DFT results

crystal  system  method  Ge–Cl Wiberg bond index
aqueous [GeCl3]⁻  trigonal pyramidal, singlet  ωB97M-V/SMD//B3LYP-D4 with no outer waters  0.74